Calculated properties

r2SCAN+rVV10 run on Li2UI6 (P-31m) finished: electron density-of-states effective mass = 12 m₀, effective conduction band density of states (300 K) = 1e+21 per cm³, energy of the next same-spin conduction band above the lowest conduction band = 0.00 eV, effective mass of a hole (m*h) = 13 m₀, hole density-of-states effective mass = 11 m₀, NV (300 K) = 8.6e+20 per cm³
r2SCAN+rVV10 run on Tl2ScSnSe4 (P2/m) finished: formation energy = -0.9 eV atom⁻¹
DFT (r2SCAN) run on Ni3CuAl4 (P4/mmm) finished: volume = 12 Å3/atom
r2SCAN+rVV10 run on La6Co2Pt (P-31m) (remark: metallic, and in good metals electrons carry most of the heat) finished: Pugh's ductility index (B/G) = 3.20, P-wave velocity VP = 2.19 km s⁻¹, shear sound velocity = 1.03 km s⁻¹, average speed of sound = 1.16 km s⁻¹, Debye temperature = 108 K, lower limit of lattice thermal conductivity = 0.23 W m-1 K-1